Calculated properties

With rev-vdW-DF2//r²SCAN+rVV10, we obtain for the etch step (*Si)GeCl3 + Cl(g) → *Si• + GeCl4(g) (Cl• breaking the last Ge-Si back bond, from the Ge side; once the site has reacted with 2 Cl2) on Cl-terminated Si₀.₅Ge₀.₅(100)-(2×1) surface with one Cl per dimer atom (1.22 nm² cell, Ge site starting with 2.17, 2.18 and 2.19 Å bonds to Cl and one 2.53 Å bond to Si) (remark: not checked against measurements; includes the strain of a crowded layer; one random arrangement of the alloy; without the halogen atom's spin-orbit coupling) an adsorption energy before reaction (negative if bound) of -0.45 eV, a reaction energy (from the separated reactants to the separated products) of -3.55 eV and a reaction energy (from the separated reactants to the adsorbed products, before desorption) of -3.88 eV.